First-principles data

| Compound | Space group | Theory | Remark | Calculated band gap E$_g$ [eV] | lab value |
|---|---|---|---|---|---|
| AlCuSi$_2$O$_6$ | C2/c, #15 | r2SCAN | - | 1.96 | - |
| Pr3Mo2N6 | I4/mmm | r2SCAN | 4f levels left out | 0.00 | - |
| Cd$_3$PdSr$_4$ | P4/mmm, #123 | r2SCAN+rVV10 | - | 0.00 | - |
| SmNaTe$_2$ | R$\bar{3}$m, #166 | HSE06 | 4f levels left out | 1.78 | - |
| Mg$_3$Se$_2$S | P$\bar{3}$m1, #164 | HSE06 | - | 2.79 | - |
| magnesium diselenite | Pbcn, #60 | HSE06 | - | 4.40 | - |
| HgMg$_7$Ag$_{16}$Ge$_8$O$_{32}$ | I$\bar{4}$, #82 | HSE06 | - | 1.69 | - |
| CrIn$_8$Si$_7$O$_{28}$ | Cm, #8 | B3LYP | - | 3.65 | - |
| Mo$_8$Zr$_3$HfO$_{32}$ | C2, #5 | r2SCANh | - | 4.19 | - |
| delta-AuSn | P63/mmc | HSE06 | - | 0.00 | band gap = 0 eV (B8_1, a metal, no gap) |
| Al$_3$VHf$_2$ | R$\bar{3}$m, #166 | r2SCAN | - | 0.00 | - |
| Ga$_3$Sr$_5$ | I4/mcm, #140 | HSE06 | - | 0.00 | - |